At the LDA level, rhombohedral InCu3Mg3 (space group R-3m, No. 166) shows an average volume per atom of 16.5 Å³/atom. At the LDA level, tetragonal Mg2SSe (space group P-4m2, No. 115) shows an average volume per atom of 23.5 Å³/atom.